First-principles data

DFT-PBEsol gives AlGa$_2$BN$_4$ (space group P$\bar{4}$2m, no. 111) (+0.75% biaxial strain in the (001) plane) an elastic stiffness coefficient c$_{33}$ of 316.1 GPa, an elastic stiffness coefficient c$_{44}$ of 185.9 GPa, a ΔE vs. the undeformed cell of 1.009 meV atom⁻¹, an average in-plane normal stress (+ tensile, − compressive) of 2.567 GPa, an isotropic Poisson ratio (VRH) of 0.239 and an aggregate compressional wave velocity V$_P$ of 8.984 km/s.
DFT-r2SCAN predicts that Ni3Hf2S2 (space group R-3m) has an elastic stiffness coefficient c$_{33}$ of 291.6 GPa, an elastic stiffness coefficient c$_{44}$ of 68.74 GPa, an isotropic Poisson ratio (VRH) of 0.314, an aggregate compressional wave velocity V$_P$ of 4.866 km/s, a polycrystalline shear wave velocity of 2.534 km/s and a Debye temperature from elastic wave velocities of 345.5 K.
DFT-PBEsol predicts that Co$_6$WTi (space group P$\bar{6}$m2, no. 187) has an elastic stiffness coefficient c$_{33}$ of 539.7 GPa, an elastic stiffness coefficient c$_{44}$ of 127.4 GPa, an isotropic Poisson ratio (VRH) of 0.278, an aggregate compressional wave velocity V$_P$ of 6.543 km/s, a polycrystalline shear wave velocity of 3.628 km/s and a Debye temperature from elastic wave velocities of 540.1 K.
DFT-PBEsol predicts that MoReTaP$_3$ (space group P$\bar{6}$, no. 174) has an elastic stiffness coefficient c$_{33}$ of 496.8 GPa, an elastic stiffness coefficient c$_{44}$ of 186.8 GPa, a free-carrier plasma energy averaged over all directions of 2.963 eV, an unscreened plasma energy in the basal plane of 2.531 eV, a c-axis unscreened plasma energy of 3.677 eV and a product of resistivity and electron mean free path, averaged over directions of 25.64 10⁻¹⁶ Ω m².